r2SCAN predicts that orthorhombic TiPt$_4$Al$_3$ [Pmma] has a states at the Fermi level of 0.42 per eV per atom. r2SCAN predicts that trigonal NiAgAs$_2$ [P-3m1] has a states at the Fermi level of 0.33 per eV per atom. r2SCAN predicts that monoclinic Hf$_6$P$_2$S [C2/m] has a states at the Fermi level of 0.56 per eV per atom. r2SCAN predicts that tetragonal CaIn$_3$ [I4/mmm] has a states at the Fermi level of 0.49 per eV per atom. r2SCAN gives tetragonal Sr$_2$Pt$_4$In$_3$Ge [P-4m2] a states at the Fermi level of 0.42 per eV per atom. r2SCAN gives trigonal Sc$_3$PdPt$_2$ [P-3m1] a states at the Fermi level of 0.56 per eV per atom. r2SCAN gives Ca3WN3 [Cmcm] a states at the Fermi level of 0.34 per eV per atom. r2SCAN predicts that tetragonal YTiCo [P4/nmm] has a states at the Fermi level of 1.34 per eV per atom. r2SCAN gives monoclinic PdPtAu$_2$Sn$_6$ [P2$_1$/c] a states at the Fermi level of 0.32 per eV per atom. r2SCAN predicts that orthorhombic LaCo$_3$B [Imma] has a states at the Fermi level of 0.61 per eV per atom. r2SCAN gives triclinic Ag$_2$InSn$_2$ [P-1] a states at the Fermi level of 0.30 per eV per atom. r2SCAN predicts that Sc6Ru5Ga [Immm] has a states at the Fermi level of 0.36 per eV per atom. r2SCAN gives monoclinic Ti$_3$Ni$_2$Pd$_2$Sb$_4$ [Pm] a states at the Fermi level of 0.24 per eV per atom. r2SCAN+rVV10 gives tetragonal La$_3$IrS$_2$ [I4/mmm] a states at the Fermi level of 0.60 per eV per atom. r2SCAN gives AuCu3-type LuGa$_3$ a states at the Fermi level of 0.41 per eV per atom. r2SCAN+rVV10 predicts that rhombohedral MgIn$_4$GeSe$_8$ [R3m] has a states at the Fermi level of 0.077 per eV per atom.